r²SCAN+rVV10 predicts that few-layer WS2 (N = 4, stacking order AbA BcB AbA BcB) (sites lettered from the bottom, anions in capitals, in an applied vertical field D/ε0, positive upward, atoms held fixed, steps are vacuum above minus below, without the applied field's own drop) (remark: not checked against measurements) has a dipole potential step at E_ext = 2 V/nm of 4029.8 mV.
LDA gives a 0°-aligned heterobilayer with a WSe2 bottom layer, a MoSe2 top layer and the stacking sequence AbA CaC (sites lettered from the bottom, anions in capitals, strained to a common lattice, in an applied vertical field D/ε0, positive upward, atoms held fixed, steps are vacuum above minus below, without the applied field's own drop) (remark: not checked against measurements) a dipole potential step at E_ext = 2 V/nm of 2271.3 mV.
rev-vdW-DF2 predicts that a 3-layer stack of H-MoTe2 in AbA CaC AbA stacking (sites lettered from the bottom, anions in capitals, in an applied vertical field D/ε0, positive upward, atoms held fixed, steps are vacuum above minus below, without the applied field's own drop) (remark: not checked against measurements) has a dipole potential step at E_ext = 2 V/nm of 3839.7 mV.